DFT results

According to RPBE, the Pt(Pd) defect in cubic PdCd₃ (space group Pm-3m) (1 in 8) (remark: doubtful: it includes the strain energy of another functional's geometry) has a substitution energy of 0.24 eV. According to DFT (PBE), the C(N) defect (next to 3 Sn and 1 Zr) in rhombohedral Zr₃Sn₃N₈ (space group R-3m) (1 in 16) has a substitution energy of 3.19 eV. According to DFT (PBE), the Cl(Se) defect (site 2 of 3) in trigonal Hf₂ZrSe₆ (space group P-3m1) (1 in 24) (remark: doubtful: it includes the strain energy of another functional's geometry) has a substitution energy of -0.63 eV. At the PBE+D3(BJ) level, Sn substituting for Bi in Bi2Pd (space group I4/mmm) (under -1.2% of biaxial strain in the (001) plane, 1 in 18) shows a substitution energy of -0.21 eV. According to DFT (PBEsol), F substituting for C in Ti4CN3 (space group Pm-3m) (1 in 4) (remark: doubtful) has a substitution energy of -2.43 eV. According to MACE-MPA-0+D3(BJ) (machine-learned potential), the Pb(Al) defect in tetragonal ordered Mg₀.₅Zn₀.₅Al₂O₄ (space group I-4m2) (1 in 8) has a substitution energy of 7.71 eV. At the MS2 level, Ga substituting for Si in Si (space group Ia-3) (1 in 32) (remark: doubtful: it includes the strain energy of another functional's geometry) shows a substitution energy of 0.74 eV. According to DFT (r2SCAN), the Pb(In) defect (site 1 of 2) in trigonal InGa₂N₃ (space group P3m1) (1 in 6) has a substitution energy of 2.45 eV.